Simulation summary

Cd3MgS2Te2 in R3m
functional: PBEsol
min. optical phonon freq. at Γ (imag. as negative): 24.63 cm⁻¹

H6LiMnTl2 in P-3m1
functional: LDA
min. optical phonon freq. at Γ (imag. as negative): -115.1 cm⁻¹

FeMn3Pd4 in P4/mmm
functional: PBEsol
remark: not the ground state
min. optical phonon freq. at Γ (imag. as negative): 70.10 cm⁻¹

Cd2S3SeZn2 in P4/mmm
functional: MACE-MPA-0 (machine-learned potential)
min. optical phonon freq. at Γ (imag. as negative): -98.08 cm⁻¹

CoPd2Ni2 in I4mm
functional: EAM (force field)
min. optical phonon freq. at Γ (imag. as negative): 90.60 cm⁻¹

Bi5InTa3 in P6/mmm
functional: PET-OMat-S (machine-learned potential)
min. optical phonon freq. at Γ (imag. as negative): -101.3 cm⁻¹

CoEuZn3 in Pm-3m
functional: SevenNet-l3i5 (machine-learned potential)
min. optical phonon freq. at Γ (imag. as negative): -62.39 cm⁻¹

Hg3PbS4 in P-43m
functional: BLYP
min. optical phonon freq. at Γ (imag. as negative): 17.15 cm⁻¹
Δn (n_e − n_o): 0.000